Calculated properties

According to PBEsol, orthorhombic MgRuIn in Pmmm has a density of states within about 0.2 eV of the Fermi level of 0.703 states/eV per atom, a mean Fermi velocity of 4.123 10⁵ m/s, a shear modulus (Hill average) of 48.95 GPa, a Young's modulus (Hill average) of 125.4 GPa, a Poisson's ratio (Hill average) of 0.281 and a longitudinal speed of sound in a polycrystal of 4.933 km/s.
According to r2SCAN+D3(BJ), HfZrTiTeS5 in P1 has a volume of 23.3 Å³ per atom.
At the HSE06 level, orthorhombic Mo2PtNi in Pmmm shows a computed band gap of 0.00 eV.
At the PBEsol level, trigonal Ca2LaS3 in P-3m1 shows an elastic constant C33 of 110.5 GPa, an elastic constant C44 of 56.51 GPa, a Poisson's ratio (Hill average) of 0.246, a longitudinal speed of sound in a polycrystal of 5.744 km/s, a transverse speed of sound in a polycrystal of 3.334 km/s and an elastic Debye temperature of 387.2 K.
At the r2SCAN+rVV10+SOC level, trigonal K2ThBr6 in P-31m (uniaxially strained by -2% along [11-20]) shows an energy relative to the unstrained cell of 0.604 meV/atom and a uniaxial stress, positive in tension of -0.238 GPa.
According to MACE-MPA-0 (machine-learned potential), monoclinic AgZnAlSe3 in Cm has a bulk modulus of 52 GPa.
At the optB88-vdW level, orthorhombic Mg2InSc3Cu6 in Immm (remark: doubtful: it includes the strain energy of another functional's geometry) shows an energy of mixing from MgScCu2 and InScCu2 in the Fm-3m structure of -1.463 meV/atom.
At the r2SCAN level, tetragonal CuMnAs in P4/nmm (biaxially strained by -3% in the (001) plane) (remark: not the ground state; doubtful: it relaxed to a cell whose proportions differ from the given one's by over 8%) shows a volume of 14.8 Å³ per atom.
According to PBEsol+DMFT, WC-type NbN in P-6m2 has a largest lasting moment of a d shell in the paramagnet of 0.028 μB and a largest instantaneous moment of a d shell of 1.568 μB.
At the LDA level, cubic Co7In in Fm-3m shows a computed band gap of 0.00 eV.
At the PBEsol level, tetragonal Ba4MgIn in P4/mmm shows a formation energy of -0.19 eV per atom.
At the BEEF-vdW level, monoclinic CaAg2SiSTe3 in Cm shows a mean electron effective mass of 0.17 electron masses.